{"formula": "gaseous Al(NEtMe)3", "case": "name: tris(ethylmethylamido)aluminium", "xc": "r²SCAN-D4//ωB97X-D3(BJ)", "remark": "not checked against measurements", "adiabatic ionization energy [eV]": 7.05}
{"formula": "gaseous GeCl4", "case": "name: germanium tetrachloride", "xc": "PBE0-D3(BJ)//ωB97X-D3(BJ)", "remark": "not checked against measurements", "adiabatic ionization energy [eV]": 11.15, "vertical electron affinity [eV]": 0.79, "adiabatic electron affinity [eV]": 1.98, "anion vertical detachment energy [eV]": 3.56}
{"formula": "gaseous Ni(CO)(NCMe)", "case": "name: (acetonitrile)(carbonyl)nickel", "xc": "ωB97M-V//ωB97X-D3(BJ)", "remark": "not checked against measurements", "adiabatic ionization energy [eV]": 5.95}
{"formula": "gaseous AsF2Cl", "case": "name: chlorodifluoroarsine", "xc": "ωB97M-V//ωB97X-D3(BJ)", "remark": "not checked against measurements", "adiabatic ionization energy [eV]": 11.46, "adiabatic electron affinity [eV]": 1.24, "anion vertical detachment energy [eV]": 3.51}